Computed values

r2SCAN+rVV10 run on C16H16N2S2 in P-1, no. 2 finished: E_f = -0.03 eV per atom
r²SCAN run on KCuTiSe2S in P2_1/m, no. 11 finished: E_f = -1.21 eV per atom
r²SCAN run on Ba3Sr6Ca2 in C2/m, no. 12 finished: E_f = 0.03 eV per atom
r2SCAN+rVV10 run on GeHSe in Immm, no. 71 finished: E_f = -0.06 eV per atom
r²SCAN run on Ba2PdNbO6 in Fm-3m, no. 225 finished: E_f = -2.51 eV per atom
r2SCAN+rVV10 run on CsPrGeI6 in P312 finished: E_f = -1.19 eV per atom
r²SCAN run on Sr2MgIr4Ge3 in P-4m2, no. 115 finished: E_f = -0.64 eV per atom
r2SCAN+U run on TlCoCl3 in P6_3/mmc, no. 194 finished: E_f = -1.11 eV per atom
r²SCAN run on RbIO3 in Pmn2_1, no. 31 finished: E_f = -1.00 eV per atom
r²SCAN run on Sr2Au3Al4Ge in P-4m2, no. 115 finished: E_f = -0.63 eV per atom
r2SCAN+rVV10 run on MnFeSe4 in P2/m, no. 10 finished: E_f = -0.46 eV per atom
r²SCAN run on YNi2Ga2 in I4/mmm finished: E_f = -0.58 eV per atom